DFT results

Task: estimate the SevenNet-l3i5 (machine-learned potential) result for Pu<sub>4</sub>SO<sub>3</sub>F<sub>4</sub> [I-42m, No. 121] (remark: doubtful: the cell and its end members may not have kept one structure).
Answer: ΔH<sub>mix</sub> relative to PuOF (P4/nmm) and PuSF (P4/nmm) 70.81 meV atom⁻¹

Q: What does SevenNet-l3i5 (machine-learned potential) give for Pu<sub>2</sub>SOF<sub>2</sub> [P-4m2, No. 115]?
A: The ΔH<sub>mix</sub> relative to PuOF (P4/nmm) and PuSF (P4/nmm) is 174.3 meV atom⁻¹.